First-principles data

r2SCAN+U gives Ag2MnI4 [I-42m] a magnetic moment of 0.00 μB per atom.

r2SCAN+D4 gives As$_{3}$PO$_{2}$S$_{4}$ [P2$_{1}$/m, monoclinic] a formation energy per atom of -0.63 eV atom⁻¹.

r²SCAN gives Ca$_{2}$NdMn$_{6}$Si$_{6}$ [I4/mmm, tetragonal] (remark: 4f moments left out) a magnetic moment of 0.00 μB per atom.

r2SCAN+U predicts that Sr$_{2}$MnTcO$_{6}$ [P4/mmm, tetragonal] has a magnetic moment of 0.00 μB per atom.